First-principles data

Zr₃Hf₃O₂ in C2 (-2% biaxial strain parallel to (001)) was studied in SevenNet-l3i5 (machine-learned potential), where its energy difference ΔE with respect to the unstrained lattice equals 8.563 meV/atom and its average of the two in-plane principal stresses (tension taken as positive) equals -3.945 GPa. Pt4Pd3NiSi8 in Pm (+3% biaxial strain in the (001) plane) was studied in GGA-PBEsol (remark: doubtful), where its energy difference ΔE with respect to the unstrained lattice equals 22.11 meV/atom. Within MACE-MPA-0 (machine-learned potential), LaIrSi3 in I4mm (-2.25% biaxial strain in the (110) plane) is found to have an energy difference ΔE with respect to the unstrained lattice of 13.61 meV/atom and an average of the two in-plane principal stresses (tension taken as positive) of -5.288 GPa. Within MEAM (force field), Pd₃Co₅ in Pm (under biaxial strain of +1% in the (100) plane, other dimensions fixed) is found to have an energy difference ΔE with respect to the unstrained lattice of 3.922 meV/atom and an average of the two in-plane principal stresses (tension taken as positive) of 4.848 GPa. Within GGA-PBEsol, GeSiS₄ in I4̄ (+2% biaxial strain parallel to (001)) is found to have an energy difference ΔE with respect to the unstrained lattice of 0.881 meV/atom and an average of the two in-plane principal stresses (tension taken as positive) of 0.375 GPa. Within MACE-MPA-0+D3(BJ) (machine-learned potential), Sn₂S₃Se in P3m1 (strained +0.75% in shear between [112̄0] and [11̄00]) is found to have an energy difference ΔE with respect to the unstrained lattice of 0.168 meV/atom and a tangential stress of 0.307 GPa. Zn₂SeTe in R3m (+2.4% biaxial strain parallel to (0001)) was studied in PET-MAD-S 1.6 (machine-learned potential), where its energy difference ΔE with respect to the unstrained lattice equals 9.982 meV/atom and its average of the two in-plane principal stresses (tension taken as positive) equals 2.479 GPa. Se₅Te in C2 (+1.5% biaxial strain parallel to (010)) was studied in DFT-LDA, where its energy difference ΔE with respect to the unstrained lattice equals 2.941 meV/atom and its average of the two in-plane principal stresses (tension taken as positive) equals 1.251 GPa.